{"compound": "Cl-Si(110) surface", "system": "reaction AsH3(g) + Cl* → AsH2* + HCl(g) (exchange with a surface group; the two bonds swap partners) at a surface Si atom, simulation box cross-sectional area: 1.25 nm2", "method": "transition-state theory on rev-vdW-DF2//r²SCAN+rVV10", "remark": "not checked against measurements; includes the strain of a crowded layer", "decadic logarithm of the rate of passage over the barrier (s⁻¹ per empty site) starting from gas at 1 Torr and 400 °C": -20.8, "decadic logarithm of the rate of passage over the barrier (s⁻¹ per empty site) starting from gas at 1 Torr and 600 °C": -15.6, "decadic logarithm of the rate of passage over the barrier (s⁻¹ per empty site) starting from gas at 1 Torr and 800 °C": -12.3, "decadic logarithm of the rate of passage over the barrier (s⁻¹ per empty site) starting from gas at 1 Torr and 1000 °C": -10.0}